[r2SCAN+rVV10 with HSE06 band edges] hexagonal CdSe(101̄0)/SnSe(010) (Cmcm) heterointerface: hole barrier from CdSe into SnSe = -1.28 eV, electron barrier from SnSe into CdSe = -0.312 eV